Computed values

PBEsol gives RuPt (C2/m, monoclinic) (remark: doubtful) a ΔH_mix from the P63/mmc end members Ru and Pt of 55.90 meV atom⁻¹.